m-HfO2, S_{O}-Sc_{Hf} complex, charge 0, spin 1/2, on the O site with 3 Hf at a mean 2.08 Å, about C1 symmetry, nucleus: Hf with 6 O at 2.07 to 2.19 Å and 1 S at 2.44 Å, 2.44 Å from the atom with the most spin | r2SCAN on HSE06 geometries (remark: this charge is never the stable one; the isotropic part lacks core polarization) | isotropic ¹⁷⁷Hf hyperfine coupling a -17.7 MHz | axial ¹⁷⁷Hf hyperfine coupling b (A∥ = a + 2b) -0.83 MHz
ZrHfO4 (Pc, No. 7), La_{Zr}-W_{Hf} complex, polar orthorhombic phase, Hf and Zr in alternate (001) planes, charge -3, spin 1, about C1 symmetry, nucleus: Hf with 7 O at 2.06 to 2.24 Å, 3.34 Å from the atom with the most spin | PBEsol on HSE06 geometries (remark: hardly checked against measurements for such a metal; the isotropic part lacks core polarization) | isotropic ¹⁷⁷Hf hyperfine coupling a -1.18 MHz | axial ¹⁷⁷Hf hyperfine coupling b (A∥ = a + 2b) 0.78 MHz